r2SCAN predicts that the (110) surface of MnCo3Ga4 [P4/mmm] has an E_surf of 1.44 J/m^2.